Computed values

Within HSE06-D3(BJ)//r²SCAN+rVV10, the etch step (*O)3Si(OH) + HF(g) + H2O(g) → (*O)2SiF(OH) + *OH + H2O(g) (HF breaking the Si-O back bond, with H2O as the proton's relay) on amorphous SiO₂ with 1.4 × 10¹⁴ free OH groups/cm² (initial d(Si-O) = 1.62, 1.64, 1.64, 1.66 Å at the reacting Si, 1.66 Å bond broken, cell area 1.45 nm²) (remark: not checked against measurements; one patch of a glass that a learned potential made; one site of one small amorphous model; the surface is metastable, as it has a lower form) is found to have a co-adsorption energy of both molecules before reaction (negative if bound) of -1.16 eV, a reaction energy (from the separated reactants to the separated products) of -2.13 eV, a reaction energy (from the separated reactants to the separated products, at the best site found) of -2.21 eV, a reaction energy (from the separated reactants to the adsorbed products, before desorption) of -2.75 eV and a desorption energy of the gaseous product of 0.61 eV.
Y on La's site next to interstitial O in hexagonal La2O3 in P-3m1 (charge -1, spin 1/2, about Cs symmetry, nucleus: Y with 7 O at 2.17 to 3.03 Å, part of the defect, 2.17 Å from the atom with the most spin) was studied in hybrid DFT (HSE06) (remark: this charge is never the stable one), where its net spin on the atom (in its Voronoi cell) equals 0.000 electrons, its net s spin on the atom (in its PAW sphere) equals -0.001 electrons, its net p spin on the atom (in its PAW sphere) equals 0.001 electrons, its net d spin on the atom (in its PAW sphere) equals -0.002 electrons and its net f spin on the atom (in its PAW sphere) equals 0.002 electrons.
Within r²SCAN+rVV10 on rescaled rev-vdW-DF2 geometries, Sc in place of one Mo atom 4.0 Å below the stepped Mo(321) surface (remark: the same calculation in rev-vdW-DF2 missed its lab check on pure metals) is found to have a substitution energy (Sc taken from solid Sc, Mo returned to solid Mo) of -0.07 eV.
Within rev-vdW-DF2//r²SCAN+rVV10, the etch step *ZrF4 + HCl(g) → *ZrF4-Cl + H (on 1 O), where Cl is shared with Zr (HCl splitting its H-Cl bond) on fluorinated (-111) surface of monoclinic ZrO₂ (18.0 F per nm²) (Zr site with starting neighbours O 1.97, O 1.99, O 2.24, F 2.02, F 2.07, F 2.16, F 2.36 Å, cell area 1.33 nm²) (remark: not checked against measurements; the surface is metastable, as it has a lower form) is found to have an adsorption energy before reaction (negative if bound) of -0.33 eV.
A complex of a Re dopant on a W site and interstitial H (Re_{W}–Hᵢ) in 2H-tungsten diselenide (2H polytype, at the measured lattice, charge 0, C2v symmetry, local vibrational mode: the 3rd highest of 3, a bend or wag of H across its bonds to W and W) was studied in DFT (r2SCAN), where its isotope shift of the harmonic wavenumber (D in place of the defect's H) equals -252.9 cm-1 and its harmonic H/D wavenumber ratio (D in place of the defect's H) equals 1.409.
Within RPBE on rescaled rev-vdW-DF2 geometries, one hydrogen atom incorporated in delta-phase Ni₂Si at the silicon lattice site 3.1 Å below the (100) surface terminated by nickel (b < a < c, H at a side of the vacated site, vacancy formation included) (remark: the same calculation in rev-vdW-DF2 missed its lab check on pure metals; the clean slab may be magnetic) is found to have a substitution energy (H taken from gaseous ½ H2, Si returned to solid Si) of 2.30 eV.
Within DFT (r2SCAN), an O atom (neighbours Ga at 1.82 Å (which has 4 O), In at 2.12 Å (4 O), In at 2.18 Å (6 O), In at 2.47 Å (5 O); 3.09 Å from the defect) at an O vacancy holding one H (charge 0; as H on metal; the missing O was bonded to 2 In, 1 Ga and 1 Zn; nearest metals In at 2.1 Å, Zn at 2.2 Å, In at 2.3 Å, Ga at 3.2 Å and Ga at 3.4 Å) in a-InGaZnO₄ model prepared by cooling at 270 K/ps (remark: a learned potential made the glass; it may ionize in a larger cell; this form is never the stable one in HSE06) is found to have a net s spin on the atom (in its PAW sphere) of 0.009 electrons and a net p spin on the atom (in its PAW sphere) of 0.043 electrons.
A Ga atom (with a share of the trapped electrons; neighbours O at 1.89, 1.91 and 1.91 Å; nearest metal In at 2.68 Å; 1.81 Å from the defect) at an O vacancy holding one H (charge -1; as H on metal; the missing O was bonded to 1 In, 2 Ga and 1 Zn; nearest metals Ga at 1.8 Å, In at 1.9 Å, Ga at 2.3 Å, Zn at 2.3 Å and Ga at 3.5 Å) in amorphous In-Ga-Zn-O (In:Ga:Zn = 3:2:1) was studied in LAK ΔSCF on r²SCAN geometries (remark: not checked against measurements; a learned potential made the glass; metals trap two of the electrons, and in HSE06 such forms are almost never as stable as charge +1; without the cell's charged background, about 0.2 eV higher per unit of positive charge), where its core-level Ga 2p binding-energy shift (relative to its element's mean in the defect-free film) equals -0.31 eV.